DFT results

[r2SCAN] Ba2TiSi2O8 (P4bm), Ba 3d core level, reference: barium, in space group 229: binding energy from the valence band top = 778.03 eV, binding energy shift = -2.47 eV, initial state part of the shift = -4.77 eV, screening part of the shift = 2.30 eV
[r2SCAN+U] orthorhombic magnesium indium molybdenum oxide (MgInMoO₄) (Imma), In 3d5/2 XPS peak: binding energy from the valence band top = 443.45 eV
[r2SCAN] marcasite-type ruthenium diarsenide, As 3d XPS peak, reference: arsenic, in space group 166: binding energy from the valence band top = 40.47 eV, binding energy shift = -1.23 eV, initial state part of the shift = -1.22 eV, screening part of the shift = -0.01 eV
[HSE06] brannerite-type copper metavanadate (C2/m), Cu 2p3/2 XPS peak: binding energy from the valence band top = 928.53 eV
[HSE06] orthorhombic calcium titanium oxide (Pnma), Ti 2p3/2 XPS peak: binding energy from the valence band top = 455.11 eV
[r2SCAN] monoclinic Ag₃SbBr₂F₆ (C2/m), Br 3d XPS peak, reference: BiOBr, in space group 129: binding energy from the valence band top = 67.97 eV, binding energy shift = 1.67 eV, initial state part of the shift = 1.19 eV, screening part of the shift = 0.49 eV
[HSE06] LiNbO3-type zinc metatitanate (R3c), Ti 2p3/2 XPS peak: binding energy from the valence band top = 455.25 eV
[HSE06] luzonite Ga₃AlAs₄ (P-43m), As 3d5/2 XPS peak: binding energy from the valence band top = 39.91 eV
[r2SCAN] cubic Ga₄AsP₃ (P-43m), P 2p XPS peak, reference: CoP, in space group 62: binding energy from the valence band top = 128.06 eV, binding energy shift = -1.44 eV, initial state part of the shift = -1.89 eV, screening part of the shift = 0.44 eV
[r2SCAN] tetragonal barium tungstate, Ba 3d XPS peak, reference: barium, in space group 229: binding energy from the valence band top = 777.48 eV, binding energy shift = -3.02 eV, initial state part of the shift = -5.25 eV, screening part of the shift = 2.23 eV
[r2SCAN] wurtzstannite copper zinc tin sulfide, S 2p XPS peak, reference: 2H-TaS2, in space group 194: binding energy from the valence band top = 162.24 eV, binding energy shift = 1.43 eV, initial state part of the shift = 1.02 eV, screening part of the shift = 0.40 eV
[r2SCAN] 3R-molybdenum diselenide, Mo 3d XPS peak, reference: molybdenum, in space group 229: binding energy from the valence band top = 228.23 eV, binding energy shift = 0.33 eV, initial state part of the shift = 0.23 eV, screening part of the shift = 0.10 eV
[r2SCAN] monoclinic strontium dialuminate (C2/c), Sr 3d XPS peak, reference: strontium, in space group 225: binding energy from the valence band top = 131.71 eV, binding energy shift = -2.49 eV, initial state part of the shift = -4.75 eV, screening part of the shift = 2.26 eV
[HSE06] monoclinic calcium orthovanadate (C2/m), V 2p3/2 XPS peak: binding energy from the valence band top = 513.85 eV
[r2SCAN] sodalite-type tetracalcium trialuminate, Ca 2p XPS peak, reference: calcium, in space group 225: binding energy from the valence band top = 344.13 eV, binding energy shift = -2.07 eV, initial state part of the shift = -5.16 eV, screening part of the shift = 3.09 eV
[HSE06] rhombohedral ZnAlAsS (R3m), Zn 2p3/2 XPS peak: binding energy from the valence band top = 1018.75 eV
[r2SCAN] rhombohedral ZnInAsTe (R3m), In 3d XPS peak, reference: indium, in space group 139: binding energy from the valence band top = 443.97 eV, binding energy shift = 0.07 eV, initial state part of the shift = -0.50 eV, screening part of the shift = 0.57 eV
[HSE06] nickel(II) orthosilicate spinel, Ni 2p3/2 XPS peak: binding energy from the valence band top = 851.74 eV
[r2SCAN] orthorhombic calcium copper oxide (CaCu₂O₃) (Pmmn), O 1s XPS peak, reference: IrO2, in space group 136: binding energy from the valence band top = 528.78 eV, binding energy shift = -1.22 eV, initial state part of the shift = -2.01 eV, screening part of the shift = 0.79 eV
[HSE06] alpha-zinc orthovanadate, Zn 2p3/2 XPS peak: binding energy from the valence band top = 1016.12 eV
[HSE06] monoclinic Bi₂(SeO₃)₂(SeO₄) (C2/c), O 1s XPS peak: binding energy from the valence band top = 527.59 eV
[r2SCAN] tetragonal hafnium zirconium oxide (Hf₇ZrO₁₆) (I-4m2), Hf 4f XPS peak, reference: hafnium, in space group 194: binding energy from the valence band top = 14.16 eV, binding energy shift = -0.04 eV, initial state part of the shift = -1.93 eV, screening part of the shift = 1.89 eV
[HSE06] monoclinic indium aluminum nitride (In₃AlN₄) (Cm), Al 2p3/2 XPS peak: binding energy from the valence band top = 71.71 eV
[r2SCAN] Ba3WO6 (Fm-3m), W 4f core level, reference: tungsten, in space group 229: binding energy from the valence band top = 32.91 eV, binding energy shift = 1.51 eV, initial state part of the shift = -0.09 eV, screening part of the shift = 1.60 eV